Q: What does DFT (PBEsol) give for Ni$_2$AuZn(100) surface in I$\bar{4}$m2 (3.7 Å thick film)?
A: The work function Φ is 4.77 eV.

Q: What does optB88-vdW give for ordered NbMo$_{0.5}$W$_{0.5}$Se$_4$ in Pm (remark: doubtful: it includes the strain energy of another functional's geometry)?
A: The mixing energy relative to NbMoSe$_4$ and NbWSe$_4$ in the R3m structure is -1.016 meV/atom.

Task: estimate the r2SCAN meta-GGA result for the (101) surface of Mg5Pt3 in I4/mcm (4.7 Å film).
Answer: ⟨d$_{NN}$⟩ 2.604 Å, film thickness (nucleus to nucleus) 3.662 Å and min. internuclear distance 2.513 Å

Q: What does DFT-LDA give for neutral yttrium on the gallium site in YGa$_2$AlN$_4$ in Pmm2 (32 atoms per supercell, pure elements as reference) (remark: doubtful: it includes the strain energy of another functional's geometry)?
A: The formation energy is -1.92 eV.

Q: What does r2SCAN meta-GGA give for a gold atom occupying a palladium lattice site in PdSn$_4$ in C2/m (1 in every 6 substituted)?
A: The DOS near E$_F$ (about ±0.4 eV) is 0.422 states/eV per atom.

Task: estimate the MACE-MPA-0 (machine-learned potential) result for neutral vanadium on the hafnium site in HfTi$_2$VN$_4$ in P4mm (32 atoms per supercell, pure elements as reference).
Answer: formation energy 1.62 eV

Q: What does r2SCAN meta-GGA give for Mg$_{13}$Co in C2/m?
A: The cell parameter a is 12.34 Å, the cell length b is 8.711 Å and the c lattice constant is 5.614 Å.

Q: What does PET-OMat-S (machine-learned potential) give for substitutional arsenic on the selenium site (AsSe) (site 2 of 2) in Pb₃SSeTe in P3m1, no. 156 (1-in-6 replacement)?
A: The energy of substitution is 1.32 eV.

Task: estimate the HSE06 hybrid DFT result for Ir$_2$O$_2$F$_3$(001) surface in C2/c (10.8 Å thick film) (remark: doubtful: it includes the strain energy of another functional's geometry).
Answer: surface formation energy 1.61 J/m^2

Task: estimate the LDA+SOC result for the (111) surface of RhIn2 in Fm-3m (7.2 Å film) (remark: doubtful: it includes the strain energy of another functional's geometry).
Answer: surface formation energy 1.05 J/m^2

Q: What does r2SCAN meta-GGA give for a rhodium atom occupying an antimony lattice site in permingeatite (Cu$_3$SbSe$_4$) (1 in every 4 substituted)?
A: The cell parameter a is 5.610 Å, the c lattice constant is 11.20 Å, the average distance from the impurity site to the 4 nearest atoms is 2.386 Å and the ΔV$_{atom}$/V$_{atom}$ is -2.650 %.

Q: What does r2SCAN meta-GGA give for Ti$_3$Ta$_2$C$_4$ in C2/m?
A: The min. internuclear distance is 2.096 Å.